DFT results

InGa2N3 (P-3m1), neutral interstitial O atom, 24-atom cell, from the pure elements; DFT (PBE) (remark: doubtful: it includes the strain energy of another functional's geometry); ΔEf: 1.86 eV
Ta2ScYO8 (P2), neutral Ta vacancy defect (site 1 of 2), 24-atom cell, from the pure elements; DFT (PBEsol); ΔEf: 17.60 eV